Simulation summary

Crystal & Symmetry & System & Functional & Remark & Result \\
\hline
SrCaNb$_2$O$_6$ & No. 121 & - & DFT (r2SCAN) & - & lattice constant a 5.607 Å; lattice constant c 8.095 Å \\
Cu2B2SSe3 & C2 & P substituting for S, 1 in 4 & DFT (PBEsol) & doubtful & net spin moment of the cell 0.142 μB; largest spin moment on one atom 0.021 μB \\
Hf$_2$Zr$_4$TiN$_7$ & No. 8 & neutral missing N atom (VN) (site 6 of 7), 42-atom supercell & DFT (r2SCAN) & - & density of states within about 0.4 eV of the Fermi level 0.345 states/eV per atom \\
TaTi$_3$Si$_4$ & No. 36 & - & DFT (r2SCAN) & - & calculated band gap 0.00 eV \\